Simulation summary

amorphous In-Zn oxide (In:Zn = 1:3), O atom (bonded to 2 In and 1 Zn at 1.94 to 2.14 Å), defect-free, quenched sample 4 | r²SCAN with semicore states (remark: such values missed their lab check; a learned potential made the glass) | ¹⁷O C_Q: 3.58 MHz
diamond cubic Si in Fd-3m, Pt on Si's site next to interstitial O, charge +1, spin 1/2, about Cs symmetry, nucleus: Si with 4 Si at 2.35 to 2.36 Å, 5.84 Å from the atom with the most spin, mean of 2 alike | DFT-HSE06 (remark: probably depends on the cell's size) | Voronoi atomic spin population ρ: 0.023 electrons | PAW-sphere s spin population of the atom: 0.001 electrons | local p-channel spin population (PAW-sphere projection): 0.010 electrons | d-orbital spin population in the atom's PAW sphere: 0.001 electrons
the aqueous cleavage of the Ga-N bond of Ga(OH)2(H2O)-NHGa(OH)2(H2O) (a cluster model of GaN) by NH3, 3 further explicit waters, etchant at 1 mol/L, a path on which the metal first binds the new group | ωB97M-V/C-PCM//B3LYP-D4 (remark: this method missed its lab check; the change with temperature is unreliable; the metal has fewer neighbors than in many solids, so may react far more easily than its film; the metal may hold too few waters; ωB97M-V's barriers on metals are below measured ones; forms with a further bridge, which can be much lower, were left out) | log10 k (Eyring, per bond, k in s⁻¹, 80 °C, 1 M etchant): 4.7
3-layer stack of GaSe in AbbA CaaC AbbA stacking, stacking listed bottom to top, anions in uppercase | r²SCAN+rVV10 | interlayer distance between the facing atomic planes of layers 1 and 2 from the bottom: 3.307 Å | interlayer distance between the facing atomic planes of layers 2 and 3 from the bottom: 3.307 Å
hexagonal tungsten carbide in No. 187, (10-11) single crystal, transport along [-12-10], fully diffuse surface scattering (p = 0) | r²SCAN + a Boltzmann size-effect model (remark: not checked against measurements; its bulk resistivity comes from a calculation that missed its lab check) | thin-film resistivity at 295 K and 5 nm thickness: 34.8 μΩ-cm | thin-film resistivity at 295 K and 10 nm thickness: 24.6 μΩ-cm | thin-film resistivity at 295 K and 20 nm thickness: 18.8 μΩ-cm
free pair of neutral fluorine and krypton atoms, lab energies for F on stationary Kr, classical scattering off the repulsive wall of the lowest electronic state found | scalar-relativistic r²SCAN (remark: not checked against measurements) | stopping cross section due to elastic nuclear collisions at 123 eV: 100 eV Å² | stopping cross section due to elastic nuclear collisions at 368 eV: 182 eV Å² | stopping cross section due to elastic nuclear collisions at 1227 eV: 294 eV Å² | stopping cross section due to elastic nuclear collisions at 3680 eV: 394 eV Å²
reaction Co(iPr-dad)* → Co* + iPr-dad* on Co/Si-terminated CoSi(100), iPr-dad: 1,4-diisopropyl-1,4-diazabutadiene | r²SCAN+rVV10//rev-vdW-DF2 (remark: this method puts whole depositions too far uphill; the energy of spin polarization is rev-vdW-DF2's; the slab's lower magnetic state isn't used) | surface reaction energy ΔE, each adsorbate in its own cell: 0.83 eV
amorphous Al2O3 with 7.2 OH per nm², reaction O-H* + MoF6 → O-MoF5* + HF at a full inhibitor layer of bis(dimethylamino)dimethylsilane (bound by SiMe2(NMe2)2 + H* → SiC4H12N* + C2H7N; 1.8 per nm²), 1.11 nm² cell | r²SCAN+rVV10 (remark: not checked against measurements; one patch of a glass that a learned potential made; the slab has a lower form; the top may be a constrained point on the way into the layer) | apparent barrier (transition state vs. separated reactants): -0.20 eV | shift of the transition-state energy by the inhibitor, inhibited less uninhibited surface, each at its best site: 1.05 eV
O at an interstitial site in amorphous InGaZnO4 formed by cooling at 270 K/ps, at a site where it rests at charge 0 as a peroxide ion, with O bonded to Zn at 2.00 Å, In at 2.07 Å, Ga at 2.30 Å, and O bonded to Ga at 1.95 Å, In at 2.31 Å, In at 2.56 Å, Fermi level at the conduction band minimum, against ½O2 | HSE06 (relaxed in HSE06) (remark: a learned potential made the glass; not checked against measurements, and a related check on crystals missed; one site in one model; includes a lasting rearrangement of the glass) | defect formation energy, q = -2: -0.99 eV
Sc/F co-substituted polar orthorhombic Hf0.5Zr0.5O2, Sc at 6.25% of the cation sublattice and F at 3.12% of the anion sublattice, relaxed lattice parameters and positions (zero stress), one Hf15Zr15Sc2O62F2 SQS, no configurational averaging | r²SCAN+rVV10 | average Bader charge of Sc: 2.14 e | average Bader charge of Hf: 2.73 e | average Bader charge of Zr: 2.69 e | average Bader charge of O: -1.35 e | average Bader charge of F: -0.82 e
the third intermediate in the aqueous cleavage of the Ge-O bond of GeCl3-OGeH3 (a cluster model of GeO2) by water, 3 further explicit waters, in pure water, associative path; at this point: adduct | ωB97M-V/SMD//B3LYP-D4 | Wiberg bond order (WBO) of the germanium–oxygen bond to the leaving group: 0.45 | IAO-derived charge of the germanium center: 1.28 e | IAO-derived partial atomic charge on the O being displaced: -0.78 e
tetragonal (P42/nmc) ZrO2:Al with Al at a cation-site fraction of 6.25% and compensating V_O at an O-site fraction of 1.56%, -2% biaxial strain relative to the polar phase's (111) plane, lowest-energy orientation for this phase, one Zr30Al2O63 SQS cell | r²SCAN+rVV10 | average Born effective charge of Al: 3.29 e | average Born effective charge of Zr: 5.34 e | average Born effective charge of O: -2.65 e
amorphous SiO2 with a surface OH density of 4.1 nm⁻², etch step (*O)3SiF + FNO(g) → (*O)2SiF2 + *ONO (FNO breaking the Si-O back bond), reacting Si: initial d(Si-F) = 1.58 Å, d(Si-O) = 1.60, 1.61, 1.63 Å, 1.60 Å bond broken, 1.45 nm² supercell | r²SCAN+rVV10 (remark: one patch of a glass that a learned potential made; one site of one small amorphous model; the reference surface relaxed to a lower form; the surface is metastable, as it has a lower form) | length of the new silicon–fluorine bond in the reaction product: 1.57 Å | length of the new oxygen–nitrogen bond in the reaction product: 1.64 Å
a-Si3N4 with 4.3 NH2/nm² and 4.3 NH/nm², reaction [CHO2]* + Hf(NMe2)4 → NMe2* + [CHO2]Hf(NMe2)3 (Hf(NMe2)4 = tetrakis(dimethylamido)hafnium) at a full inhibitor layer of HCOOH (bound by HCOOH + NH2* → CHO2* + NH3; 4.3 per nm²), less one molecule per cell,, 10 Pa gas pressure, 1.16 nm² cell | transition-state theory on optB88-vdW//r²SCAN+rVV10 (remark: not checked against measurements; an unconfirmed saddle; its edge-sharing tetrahedra may be unusually reactive; one patch of a glass that a learned potential made; the slab has a lower form; with estimated vibrations) | decadic logarithm of the rate coefficient in s⁻¹ for reaction out of the adsorbed state at 250 °C: 3.0
single Hf atom on suspended h-BN monolayer with a tetravacancy centred on one N whose 6 edge atoms are each terminated by one H | RPBE on r²SCAN+rVV10 geometries (remark: not checked against measurements; a trap on the path costs more to leave) | penetration barrier through the sheet from the landing site: 1.33 eV
oxygen vacancy (V_O) in a-In2O3, structure 4, 180 atoms per cell | HISS (remark: a learned potential made the glass; not checked against measurements; corrected for the glass's own relaxation) | CTL (+2/0) depth from the CBM, most stable site at each charge: -0.62 eV
ferroelectric orthorhombic hafnia, hafnium–oxygen divacancy, charge -3, spin 1/2, on the O site with 3 Hf at a mean 2.10 Å, about C1 symmetry, nucleus: Hf with 7 O at 2.04 to 2.27 Å, 3.52 Å from the atom with the most spin | DFT-HSE06 (remark: the electron may be partly the host's own) | Voronoi atomic spin population ρ: 0.010 electrons | PAW-sphere s spin population of the atom: 0.001 electrons | d-orbital spin population in the atom's PAW sphere: 0.008 electrons
free pair of neutral calcium and krypton atoms, lowest electronic state found, relative to the separated-atom limit | scalar-relativistic ωB97M-V (remark: not checked against measurements) | interaction energy at a separation of 3.25 Å: 0.197 eV | interaction energy at a separation of 3.5 Å: 0.106 eV | interaction energy at a separation of 3.75 Å: 0.048 eV | interaction energy at a separation of 4 Å: 0.014 eV
H3SiO4⁻ in aqueous solution, singlet, protonated at O ×3; ligand, in any protonation state: silicate | B3LYP-D4/C-PCM with 12 explicit outer waters | ⟨n_HB⟩ donated to outer-shell waters: 3 | avg. no. of H-bonds accepted from outer H₂O: 6
SiMe3(NHSiMe3) adsorbed on bare C54-TiSi2(001), coverage 0.64 per nm², intact | r²SCAN+rVV10 (remark: the thin slab distorts; the surface is metastable, as it has a lower form; a bond of the surface opens) | net charge of the adsorbed species by Bader partitioning: -0.06 e | change in surface work function due to the adsorbate: -0.53 eV
pentatitanium trisilicide in No. 193, interstitial aluminum diffusion | optB86b-vdW on r²SCAN geometries (remark: not checked against measurements) | E_m along [001]: 2.04 eV | upper bound on the migration barrier for three-dimensional diffusion: 4.05 eV | dissolution energy of Al at the rate-limiting saddle point (reference: bulk aluminum): 2.83 eV | energy cost of the true interstitial over the most stable form, where it replaces a host atom on its site: 0.46 eV | activation energy for migration as a true interstitial, with no stop on a host atom's site: 1.58 eV
amorphous oxide with a metal composition of In:Ga:Zn = 4:2:3, Zn atom (bonded to 4 O at 1.88 to 2.03 Å), non-defective cell, melt-quench realization 2 | HSE06 on r²SCAN geometries (remark: such values missed their lab check; a learned potential made the glass) | ⁶⁷Zn quadrupole coupling constant (C_Q): 21.2 MHz
In-doped rutile TiO2 with 2 In replacing Ti and 2 interstitial H per 8 formula units, lowest arrangement found, stress-free, space group Ima2, the ideal rutile cell's axes a ≤ b | r²SCAN+rVV10 (remark: this method missed its lab check; undoped rutile TiO2 comes out much too soft) | wavenumber of the soft transverse optical phonon polarised along a: 222 cm⁻¹ | wavenumber of the soft transverse optical phonon polarised along b: 222 cm⁻¹ | soft-mode frequency (E ∥ c): 147 cm⁻¹ | a-axis soft-mode contribution normalized to the a-axis ionic dielectric constant: 0.59 | fractional soft-mode contribution to ε_ion along b: 0.59 | relative contribution of the soft mode to the lattice dielectric constant along c: 0.17
clean Ru(0001) surface, reaction AlCl3 → AlCl2* + Cl* at a full inhibitor layer of aniline (bound by aniline → C6H6N* + ½ H2; 1.9 per nm²), 10 Pa gas pressure, 1.57 nm² cell | transition-state theory on r²SCAN+rVV10 (remark: not checked against measurements; an unconfirmed saddle; with estimated vibrations) | log10 of the site-normalized net reaction rate in s⁻¹ at 150 °C, with competing channels neglected: 4.3 | log10 of the site-normalized net reaction rate in s⁻¹ at 250 °C, with competing channels neglected: 4.3 | log10 of the site-normalized net reaction rate in s⁻¹ at 350 °C, with competing channels neglected: 4.3